Computed values

Calculations on the vacancy–F complex (Vac_Ga–F_i) in hexagonal gallium nitride (charge +1, spin 3/2, about C3v symmetry, nucleus: Ga with 4 N at 1.93 to 1.94 Å, 1.93 Å from the atom with the most spin, mean of 3 alike) with HSE06 (remark: a state with opposed spins is lower; the ground state is unsure) yield a nuclear quadrupole coupling constant (NQCC) of gallium-69 of 11.2 MHz, an EFG asymmetry (V_xx − V_yy)/V_zz of 0.07, a Voronoi spin population of the atom of -0.001 electrons, a spin-up minus spin-down s occupation in the atom's PAW sphere of -0.006 electrons, a l = 1 component of the spin population in the atom's PAW sphere of -0.010 electrons and a N_d↑ − N_d↓ in the atom's PAW sphere of 0.011 electrons.